1. HoFe₂B₂(100) (space group I4/mmm), 3.6 Å film: PBEsol density of states N(E) averaged over approximately EF ± 0.2 eV 1.682 states/eV per atom, spin polarization P close to the Fermi level -75.47 %, highest spin moment of any atom 3.459 μB
2. Rb₂SrCaAs₂ (space group P-4m2), Sb dopant on an As site, 1 in 8: vdW-DF3-opt2 substitution energy 0.14 eV
3. Nb₂Pt₃S₈Se₂ (space group P-3m1), Bi dopant on a Se site, 1 in 6: HSE06+D3(BJ) density of states N(E) averaged over approximately EF ± 0.4 eV 0.282 states/eV per atom
4. K₂C₄N₄IBr (space group C2/m): r²SCAN E_f -0.02 eV atom⁻¹